Simulation summary

Within transition-state theory on HSE06-D3(BJ)//r²SCAN+rVV10, the reaction O-H* + HfCp(NMe2)3 → O-Hf(C5H5)(NMe2)2* + HNMe2 (HfCp(NMe2)3 = (cyclopentadienyl)tris(dimethylamido)hafnium) at a full inhibitor layer of pivalic acid (bound by tBuCOOH + OH* → C5H9O2* + H2O; 3.3 per nm²), less one molecule per cell, on a-HfO2 with a surface OH coverage of 6.7 per nm² (surface cell area 1.19 nm², p = 10 Pa) (remark: not checked against measurements; one patch of a glass that a learned potential made; with estimated vibrations) is found to have a log10 of the rate constant from the adsorbed state in s⁻¹ at 250 °C of -13.7.
Within transition-state theory on ωB97M-V//r²SCAN+rVV10, the reaction [C2H3O2]* + Ru(EtCp)(dmpd) → dmpd* + [C2H3O2]Ru(EtCp) (Ru(EtCp)(dmpd) = (2,4-dimethylpentadienyl)(ethylcyclopentadienyl)ruthenium) at a full inhibitor layer of acetic acid (bound by AcOH + NH2* → C2H3O2* + NH3; 4.3 per nm²) on amorphous Si3N4 with 4.3 NH2 and 4.3 NH per nm² (1.16 nm² cell, gas at 10 Pa) (remark: not checked against measurements; from a constrained structure, not a true saddle; its edge-sharing tetrahedra may be unusually reactive; one patch of a glass that a learned potential made; the slab has a lower form; with estimated vibrations) is found to have a log10 of the rate constant from the adsorbed state in s⁻¹ at 250 °C of -38.7.
Within transition-state theory on HSE06-D3(BJ)//r²SCAN+rVV10, the reaction MoF6 → MoF5* + F* (opening one of the surface's Si-O bonds) on methylated amorphous SiO2 with 2.8 Si-CH3/nm² and 1.4 OH/nm² (model of SiOCH) (surface cell area 1.45 nm², p = 10 Pa) (remark: r2SCAN+rVV10 missed its lab check on sticking probabilities; one patch of a glass that a learned potential made; the slab may have a lower form; with estimated vibrations) is found to have a log10 of the rate constant from the adsorbed state in s⁻¹ at 250 °C of 0.2.